First-principles data

formula; system; functional; remark; result
amorphous InGaZnO4; "Ga atom (bonded to 4 O; 3.35 Å from the defect) at an O vacancy holding two H (charge +2; as one H on metal and a hydroxyl; the missing O was bonded to 3 In and 1 Ga; nearest metals In at 2.1 Å, In at 2.2 Å, Ga at 2.3 Å, In at 2.4 Å and Ga at 3.4 Å)"; LAK on r²SCAN geometries; "such values missed their lab check; a learned potential made the glass; the sign means little, as η is near 1"; NQCC C_Q for Ga-71 13.9 MHz
amorphous Ga2O3 (a-Ga2O3); Ga atom (bonded to 6 O at 1.89 to 2.17 Å), defect-free, quenched sample 2; r²SCAN with semicore states; "such values missed their lab check; a learned potential made the glass"; NQCC C_Q for Ga-71 -11.9 MHz
amorphous gallium zinc oxide with an atomic Ga:Zn ratio of 5:1; "Ga atom (bonded to 5 O; 2.15 Å from the defect) at an O vacancy (charge 0; the missing O was bonded to 3 Ga; nearest metals Ga at 1.4 Å, Ga at 1.5 Å, Ga at 2.1 Å, Ga at 3.2 Å and Ga at 3.3 Å)"; r2SCAN; "such values missed their lab check; a learned potential made the glass"; "NQCC C_Q for Ga-71 19.9 MHz; η_Q 0.71"
amorphous In-Ga oxide (In:Ga = 1:1); Ga atom (bonded to 5 O at 1.88 to 1.94 Å), defect-free, quenched sample 3; r²SCAN with semicore states; "such values missed their lab check; a learned potential made the glass"; NQCC C_Q for Ga-71 10.0 MHz